r2SCANh predicts that Y2In2GaN5 in #166 ((10-10) biaxial strain, ε∥ = -2.25%, ε⊥ = 0) has a computed E_gap of 2.71 eV.

HSE06 gives WRu2Ir in #40 a formation energy per atom of -0.30 eV per atom.